formula  space group  system  theory  remark  surface energy σ [J/m2]
Nb5Pd4Au (101)  No. 123  11.1 Å film  HSE06  doubtful: it includes the strain energy of another functional's geometry  2.3
V4GaGeC2 (11-20)  No. 187  4.4 Å film  PET-MAD-S 1.6 (machine-learned potential)  -  2.6
MgSiPAs (010)  No. 9  16.5 Å film  SevenNet-l3i5 (machine-learned potential)  -  0.7
K2PdF3Br (010)  No. 38  9.9 Å film  r2SCAN  -  0.4
La3In2Ga2 (001)  No. 12  7.8 Å film  BLYP  doubtful: it includes the strain energy of another functional's geometry  0.6
CaNi2Cu4 (101)  No. 139  3.8 Å film  PBEsol  -  1.8
LiCaBi (100)  No. 62  11.5 Å film  vdW-DF-C09  doubtful: it includes the strain energy of another functional's geometry  1.1
VAu8 (001)  No. 139  8.0 Å film  HSE06  not the ground state; doubtful: it includes the strain energy of another functional's geometry  1.0
HfNiGa (10-10)  No. 189  5.9 Å film  PBEsol  -  2.5
SnHg3Se4 (100)  No. 121  12.5 Å film  PET-OMAD-S (machine-learned potential)  -  0.3
Ni6AuZn5 (001)  No. 10  18.7 Å film  vdW-DF-cx  doubtful: it includes the strain energy of another functional's geometry  2.2
LaRhGe2 (001)  No. 63  8.7 Å film  PET-MAD-S 1.6 (machine-learned potential)  -  1.1
NiCu2Al3 (101)  No. 123  11.2 Å film  HSE03  doubtful: it includes the strain energy of another functional's geometry  1.6
Ca2Ti3O8 (110)  No. 12  10.4 Å film  r2SCAN+D3(BJ)  -  1.2
Pb4SnS4Te (11-20)  No. 160  8.5 Å film  LDA  doubtful: it includes the strain energy of another functional's geometry  0.5
CoPdGe2Si2 (11-20)  No. 160  4.0 Å film  MACE-MPA-0 (machine-learned potential)  -  0.9
Sr2MgBi2 (110)  No. 36  4.7 Å film  HSE06  -  0.6
Nb5Ge (010)  No. 65  6.8 Å film  vdW-DF3-opt1  doubtful: it includes the strain energy of another functional's geometry  2.8
CrB-type ZrSi (100)  -  5.6 Å film  r2SCAN+D3(BJ)-ATM  -  2.6
CoPdNi2 (110)  No. 123  9.1 Å film  LDA  doubtful: it includes the strain energy of another functional's geometry  2.5
YCuSb2 (100)  No. 129  10.6 Å film  MACE-MPA-0 (machine-learned potential)  -  0.7
Y2ZrZn3 (10-10)  No. 164  8.4 Å film  PBEsol  -  1.4
Au8Ga3Sn2 (100)  No. 12  6.7 Å film  r2SCAN  -  0.7
Fe2P2O7 (010)  No. 12  8.0 Å film  PBEsol  doubtful: the cells may differ in a second way, such as a distortion that only some of them made, so their differences needn't come from the stated change  0.3